Calculated properties

With r2SCAN+rVV10//rev-vdW-DF2, we obtain for the surface reaction Al(CH3)Cl_ads → AlCl_ads + CH3_ads on RuAl(100), Al termination (remark: this method puts whole depositions too far uphill) a reaction energy (each species adsorbed separately) of 0.73 eV.
With HSE06-D3(BJ)//r2SCAN+rVV10, we obtain for the reaction O-[C10H23Si]* + MoCl5 → O-MoCl4* + [C10H23Si]Cl at a full inhibitor layer of (dimethylamino)dimethyl(octyl)silane (bound by SiMe2(nOct)(NMe2) + H* → SiC10H23* + C2H7N; 2.7 per nm²), less one molecule per cell, on amorphous Al2O3 with 7.2 OH per nm² (1.11 nm² cell) (remark: not checked against measurements; energies may be too low, as the slab itself rearranged; one patch of a glass that a learned potential made; the slab has a lower form) a reaction energy (from the separated reactants to the adsorbed products) of -1.23 eV.
With rev-vdW-DF2//r2SCAN+rVV10, we obtain for the reaction O-H* + SiMe3(NMe2) → O-SiMe3* + HNMe2 (SiMe3(NMe2) = (dimethylamino)trimethylsilane) on monoclinic HfO2(001) (aminated, bridging NH2: 3.8 nm⁻², bridging OH: 3.8 nm⁻²) (slab cell with a surface area of 1.06 nm²) (remark: not checked against measurements; the slab has a lower form) a reaction energy (from the separated reactants to the adsorbed products) of 0.02 eV, a reaction energy (from the separated reactants to the separated products) of 0.31 eV and a desorption energy of the gaseous product of 0.29 eV.
Calculations on the reaction C2H5* + O* → C2H4* + OH* on the Rh(211) surface with RPBE//rev-vdW-DF2 (remark: not checked against measurements) yield a reaction energy (each species adsorbed separately) of -0.43 eV.
Calculations on the etch step *WCl4 + *Cl → WCl5(g) (the W is an adatom, and takes Cl from the terrace) on W(110) at a terrace loading of 5.3 Cl/nm² (A = 1.13 nm² per surface cell) with rev-vdW-DF2//r2SCAN+rVV10 (remark: not checked against measurements) yield a reaction energy (to the adsorbed products, before desorption) of 0.39 eV.
With rev-vdW-DF2, we obtain for C2H2(ads) → CHC(ads) + H(ads) on Si-terminated tetragonal WSi2(112) (remark: not checked against measurements) a reaction energy (each species adsorbed separately) of -0.38 eV.
Calculations on the elementary step CH2CH2CH2C* + * → CHCH2CH2C* + H* on Ir(211) with r2SCAN+rVV10//rev-vdW-DF2 (remark: not checked against measurements) yield a reaction energy (each species adsorbed separately) of -0.47 eV.
With r2SCAN+rVV10, we obtain for the reaction triazole → C2H2N3* + H* (by N-H scission, on the surface's metal atoms; triazole = 1,2,4-triazole) on bare TiN(100) (1.16 nm² cell) (remark: not checked against measurements) a reaction energy (from the separated reactants to the adsorbed products) of -1.84 eV.
Calculations on the reaction CH3CHCH2* → CH3CCH2* + H* on Ni-terminated δ-Ni2Si(100) (axes b < a < c) with r2SCAN+rVV10//rev-vdW-DF2 (remark: not checked against measurements) yield a reaction energy (each species adsorbed separately) of 0.56 eV.
Calculations on loss of one Cl atom from adsorbed MoO2Cl to the surface, forming MoO2* and Cl*, on Si-terminated Mo5Si3(110) with rev-vdW-DF2 (remark: this method puts whole depositions too far uphill) yield a reaction energy (each species adsorbed separately) of -0.01 eV.
With rev-vdW-DF2, we obtain for the reaction cyclo[CH(SiH2)CHCHCHCH]* → cyclo[CH(SiH)CHCHCHCH]* + H* on Ni/Si-terminated NiSi(010) (axes b < a < c) (remark: not checked against measurements) a reaction energy (each species adsorbed separately) of -0.19 eV.
With RPBE//rev-vdW-DF2, we obtain for Si2H6* → 2 SiH3* on the Si-terminated PtSi(011) surface (b < a < c) (remark: not checked against measurements) a reaction energy (each species adsorbed separately) of -1.53 eV.
With r2SCAN+rVV10//rev-vdW-DF2, we obtain for the reaction TiF* + H* → Ti* + HF* on Si/Ti-terminated C54-TiSi2(131) (axes a < b < c) (remark: this method puts whole depositions too far uphill) a reaction energy (each species adsorbed separately) of 2.07 eV.
Calculations on cyclo[C(CH2CH3)(SiH2)CHCHCHCH]* → cyclo[C(CH2CH3)(SiH)CHCHCHCH]* + H* on the Si-terminated (111) surface of CoSi2 with rev-vdW-DF2 (remark: not checked against measurements) yield a reaction energy (each species adsorbed separately) of -0.42 eV.
With ωB97M-V//r2SCAN+rVV10, we obtain for the reaction O-H* + Ru(EtCp)2 → O-Ru(EtCp)* + EtCpH (Ru(EtCp)2 = bis(ethylcyclopentadienyl)ruthenium) at a full inhibitor layer of (dimethylamino)trimethylsilane (bound by SiMe3(NMe2) + H* → SiC3H9* + C2H7N; 2.5 per nm²) on α-cristobalite SiO2(101) surface with a single-silanol density of 4.9 nm⁻² (slab cell with a surface area of 1.63 nm²) (remark: not checked against measurements) a reaction energy (from the separated reactants to the adsorbed products) of 2.40 eV and a reaction energy (from the separated reactants to the separated products) of 2.46 eV.
With RPBE//rev-vdW-DF2, we obtain for the elementary step CH3C(CH)CHC(CH2)CH3* + * → CH3C(CH)CHC(CH)CH3* + H* on Ru(10-15) (remark: not checked against measurements) a reaction energy (each species adsorbed separately) of -0.40 eV.
With RPBE//r2SCAN+rVV10, we obtain for the reaction BH3(g) → BH2* + H* (dissociative adsorption) at neighbouring atoms of two dimers in one row (bare Si and bare Si) on clean Si(001) 2×1 (lateral cell area of 2.36 nm²) (remark: not checked against measurements; the path was followed in a higher electronic state) a reaction energy (from the separated reactants to the product) of -1.29 eV.
With rev-vdW-DF2//r2SCAN+rVV10, we obtain for the reaction P (second layer) + Si (top layer) → P (top layer) + Si (second layer) (direct exchange between the top two layers; the two bonded atoms swap places directly, with no adatom or vacancy to help) on clean strained-Si (001) surface (2×1, −3.0% in-plane strain) (lateral cell area of 2.22 nm²) (remark: not checked against measurements) a reaction energy of -0.57 eV and a reaction energy (to the product, at the best site found) of -0.63 eV.
With rev-vdW-DF2//r2SCAN+rVV10, we obtain for the reaction Ru(tmm)(CO)3 → C7H5O3Ru* + H* (by C-H scission; Ru(tmm)(CO)3 = tricarbonyl(trimethylenemethane)ruthenium) on bare Co(0001) (0.84 nm² cell) (remark: not checked against measurements) a reaction energy (from the separated reactants to the adsorbed products) of -2.62 eV.
With rev-vdW-DF2 on r2SCAN+rVV10 geometries, we obtain for the reaction Si-Si + H2O → Si-OH + H-Si of one molecule with one Si-Si bond in hydrogenated amorphous silicon carbide (SiC:H) with 42% H (modelled as Si40C44H60) (at one 2.4 Å bond picked as typical, with the attacked Si bonded to 1 H, 1 C and 2 Si, and the leaving Si to 3 C and 1 Si at angles of 89°, 111° and 119° to the bond) (remark: the same calculation in r2SCAN+rVV10 missed its lab check on reaction energies; the glass is a bond-switching model) a reaction energy (from the free gas and the empty glass, negative if favourable) of 0.37 eV.
With r2SCAN+rVV10, we obtain for the reaction Si-O + HBr → Si-Br + H-O of one molecule with one Si-O bond in organosilicate glass (SiCOH) with two methyl groups to three Si (modelled as Si27C18O45H54) (at one 1.62 Å bond picked as typical, with the attacked Si bonded to 4 O, and the leaving O to 2 Si at an angle of 139° to the bond) (remark: this method missed its lab check on reaction energies; the glass is a bond-switching model) a reaction energy (from the free gas and the empty glass, negative if favourable) of 0.41 eV.
Calculations on the reaction Si-O + NH3 → Si-NH2 + H-O of one molecule with one Si-O bond in amorphous SiO2 with one OH group to six Si (modelled as Si36O75H6) (at one 1.63 Å bond picked for a low transition state, with the attacked Si bonded to 4 O, and the leaving O to 2 Si at an angle of 138° to the bond) with PBE0-D3(BJ) on r2SCAN+rVV10 geometries (remark: the same calculation in r2SCAN+rVV10 missed its lab check on reaction energies; the glass is a bond-switching model) yield a reaction energy (from the free gas and the empty glass, negative if favourable) of -0.04 eV.
Calculations on the carbon-depositing step CHC* → CH* + C* on the (110) face of molybdenum with rev-vdW-DF2 (remark: not checked against measurements) yield a reaction energy (each species adsorbed separately) of 0.00 eV.
With RPBE//rev-vdW-DF2, we obtain for the elementary step cyclo[CCHCH2CH2CHCHCHCH]* → cyclo[CCHCH2CHCHCHCHCH]* + H* over Si-terminated IrSi(011) (lattice parameters b < a < c) (remark: not checked against measurements) a reaction energy (each species adsorbed separately) of 0.32 eV.